Simulation summary

Ba2Ag5LaSe5S (Cm), +0.5% biaxial strain in the (010) plane by PBEsol => lowest optical phonon frequency at Γ (imaginary shown as negative) 34.69 cm^-1
Heusler MnCo2Si (Fm-3m), +0.5% biaxial strain in the (001) plane by PET-OMat-S (machine-learned potential) => energy difference ΔE with respect to the unstrained lattice 0.382 meV/atom, average of the two in-plane principal stresses (tension taken as positive) 1.166 GPa
In4Se5S (Cm), -1.2% uniaxial strain along [010] by LDA (remark: doubtful: the gap is so narrow that the bands may be crossed or inverted) => computed lowest direct bandgap 0.359 eV
VTaCSe₂ (No. 156), +0.75% biaxial strain in the (11-20) plane by r²SCAN+D3(BJ) (remark: without LO-TO splitting) => highest optical phonon frequency at Γ 587 cm^-1
Ti₃S₂Te₄ (No. 156), at 6 GPa by HISS => computed band-gap energy 0.00 eV
Cd₂Mg₂S₃Se (No. 160) by r2SCAN => static k value 7.6
Ba2N2H (C2/c), +2% biaxial strain in the (001) plane by BEEF-vdW => average volume per atom 22.1 Å3/atom
MgCd₃S₃Se (No. 156), at 4 GPa by optB88-vdW (remark: without LO-TO splitting) => highest optical phonon frequency at Γ 356 cm^-1
Zr₂CrFe₃ (No. 166) by PBEsol (remark: not the ground state) => electronic DOS in a window of about ±0.2 eV centered on the Fermi energy 1.166 states/eV per atom, spin polarization ratio near the Fermi energy -20.82 %, G_Hill 62.47 GPa, E_VRH 169.1 GPa, elastic modulus C11 314.4 GPa, elastic modulus C12 144.0 GPa
VAgZn2 (P4/mmm) by PBEsol+DMFT => maximum PM-phase persistent d-shell moment 0.730 μB, maximum equal-time d-shell moment 2.114 μB, QP mass enhancement 1.590
Al₂Ga₃N₄P (No. 44) by PBEsol => bulk modulus K 157 GPa
TeS₂ (No. 166) by HSEsol => computed band-gap energy 0.75 eV
YNiIn2 (Cmcm) by LDA => electronic DOS in a window of about ±0.4 eV centered on the Fermi energy 0.493 states/eV per atom
Mg₄In₃Ga (No. 123) by optB86b-vdW => electronic DOS in a window of about ±0.2 eV centered on the Fermi energy 0.374 states/eV per atom
TaCrC (No. 156) by r²SCAN+SOC => electronic DOS in a window of about ±0.2 eV centered on the Fermi energy 0.428 states/eV per atom, average v_F 3.999 10⁵ m/s
Co₂AuCu (No. 123) by HSE06 => lowest optical phonon frequency at Γ (imaginary shown as negative) 109.6 cm^-1
ScGaAl₂N₄ (No. 99), at 2 GPa by r2SCAN => average volume per atom 9.4 Å3/atom
MgGeZn₂SO₃ (No. 25) by r²SCAN+rVV10 (remark: doubtful) => average electron effective mass 0.64 m₀
RbZnAs (No. 194), on the lattice of KZnAs by vdW-DF-cx => computed band-gap energy 0.60 eV
TiRhCu (No. 15) by BLYP => average volume per atom 14.8 Å3/atom
KNa₂BN₂ (No. 139) by PBEsol+D3(BJ) => E_f -0.77 eV atom⁻¹
Ag₂Al₂SeS₃ (No. 5) by LDA => average electron effective mass 0.18 m₀
LaH₂I (No. 166) by PET-OMAD-S+D3(BJ) (machine-learned potential) => average volume per atom 18.8 Å3/atom
Zr₂TiS₃H₃I₃ (No. 8) by HSE06+D3(BJ) => bulk modulus K 56 GPa
PtAu₂ (No. 63) by HSE06 => electronic DOS in a window of about ±0.2 eV centered on the Fermi energy 0.242 states/eV per atom
La₂YO₃ (No. 164), +1.2% biaxial strain in the (0001) plane by LDA => electronic DOS in a window of about ±0.2 eV centered on the Fermi energy 0.427 states/eV per atom, energy difference ΔE with respect to the unstrained lattice 2.485 meV/atom, average of the two in-plane principal stresses (tension taken as positive) 2.388 GPa
Ga₃AlP₂Sb₂ (No. 25) by HSE06 => average volume per atom 24.5 Å3/atom
Hf₂ScN (No. 194), +2.4% uniaxial strain along [11-20] by r2SCAN => electronic DOS in a window of about ±0.2 eV centered on the Fermi energy 0.811 states/eV per atom, energy difference ΔE with respect to the unstrained lattice 6.886 meV/atom, tension-positive uniaxial stress 5.129 GPa
BaSr₂MgTe₄ (No. 10) by PBEsol => bulk modulus K 37 GPa
IrCuAl₂ (No. 187), on the lattice of NiCuAl2 by LDA (remark: doubtful) => average v_F 5.347 10⁵ m/s
BaSi₆N₈O (No. 44), -3.6% biaxial strain in the (001) plane, other dimensions held by CHGNet 0.3.0 (machine-learned potential) => energy difference ΔE with respect to the unstrained lattice 39.40 meV/atom, average of the two in-plane principal stresses (tension taken as positive) -15.46 GPa
Cu7Ge (Fm-3m) by PET-OMat-S (machine-learned potential) => lowest optical phonon frequency at Γ (imaginary shown as negative) 94.02 cm^-1